DFT (r2SCAN) gives an As vacancy near the interface of HfO2 on Ga-terminated GaAs(001) (1.8 Å into the GaAs from interface 1, the upper cation-terminated (001) face of GaAs against HfO2, at a site bonded to 4 Ga, Fermi level at the VBM of GaAs, against grey As) (remark: one site in one model; the defect moves or rebonds away from this site; not converged with the cell's size; not checked against measurements) a formation energy of the defect with charge q = -3 of 5.30 eV.

LAK on r2SCAN geometries predicts that an O atom (bonded to 3 In and 1 Zn; 2.80 Å from the defect) at an O vacancy holding two H (charge 0; as two H on metals; the missing O was bonded to 2 In and 1 Ga; nearest metals In at 1.8 Å, In at 2.1 Å, Ga at 2.9 Å, In at 3.2 Å and In at 3.5 Å) in amorphous In-Ga-Zn oxide (In:Ga:Zn = 10:1:1) (remark: such values missed their lab check; a learned potential made the glass) has a ¹⁷O QCC (C_Q) of 3.50 MHz.

HISS predicts that Al on Sc's site in cubic Sc2O3 in Ia-3 (on the Sc site with 6 O neighbours at a mean 2.12 Å, net spin 1 μB at charge +1 and 0 μB at charge 0, in a metastable form at charge 0) (remark: such values missed their lab check) has an effective phonon energy at charge +1, +1/0 configuration coordinate of 42 meV, a lattice relaxation energy in charge state 0, starting from the relaxed structure of charge state +1 of 1.55 eV, a dimensionless Huang–Rhys coupling constant S for the defect relaxing in charge state 0 from its charge +1 geometry of 35, an effective phonon energy at charge 0, +1/0 configuration coordinate of 40 meV and an emission linewidth at 0 K for electron capture by the +1 charge state of 0.60 eV.

DFT (r2SCAN) gives W substituting for Al at the Σ5 (310)[001] symmetric tilt grain boundary in θ-CuAl2 (substituting for Al 1.4 Å from the boundary plane, one solute atom per 0.91 nm²) (remark: not checked against measurements) a bulk-to-segregation-site energy difference for the solute, substitutional in bulk CuAl2 as reference (negative = exothermic segregation) of -0.30 eV.

hybrid DFT (HSE06) predicts that an O–Be defect pair (O_C–Be_C) in cubic diamond (C) (charge +1, spin 1/2, about Cs symmetry, nucleus: C with 4 C at 1.53 to 1.55 Å, 2.42 Å from the atom with the most spin) has an A_iso(¹³C) of 15.7 MHz, a dipolar ¹³C hyperfine coupling constant T (A∥ = a_iso + 2T) of 5.02 MHz, a spin density integrated over the atom's Voronoi cell of 0.035 electrons, a PAW-sphere s spin population of the atom of 0.003 electrons and a local p-channel spin population (PAW-sphere projection) of 0.026 electrons.

DFT (PBEsol) gives the band of the Si-O stretch of OH bonded to Si (mixed with the bend of OH bonded to Si; motion of the slab's own bonds; 5 modes per cell) at the reacting site before the step O-H* + SiH2I2 → O-SiH2I* + HI on hydroxylated α-cristobalite SiO2(101) (single silanols, 4.9 OH/nm²) (1.6 nm² cell) (remark: such values missed their lab check in r2SCAN+rVV10) a harmonic vibrational frequency (intensity-weighted average) of 905 cm⁻¹.

ωB97M-V//r2SCAN+rVV10 gives the reaction Pb* + F* + HNMe2(g) → Pb(NMe2)* + HF(g) at a top Pb atom (originally bonded to 7 F) on β-PbF2 (111) facet (1.35 nm² cell) (remark: not checked against measurements; may include a rearrangement of the surface) a reaction energy of the ligand's uptake of 1.57 eV.

DFT (r2SCAN) gives a Ga atom (bonded to 4 O; to 5 O without the defect; 2.09 Å from the defect) at an O vacancy (charge +2; the missing O was bonded to 2 Ga and 2 Zn; nearest metals Ga at 2.1 Å, Zn at 2.2 Å, Zn at 2.3 Å, Ga at 2.4 Å and In at 3.4 Å) in a-InGaZnO4 model prepared by cooling at 3 K/ps (remark: not checked against measurements; a learned potential made the glass; without the cell's charged background, about 0.2 eV higher per unit of positive charge; with the core hole its sign may differ) a Ga 1s XPS binding energy shift (initial-state approximation) referenced to the mean of all Ga sites in the defect-free film of -0.08 eV and an initial-state contribution to the Ga 1s binding energy shift, referenced to the same atom with no defect present of 0.53 eV.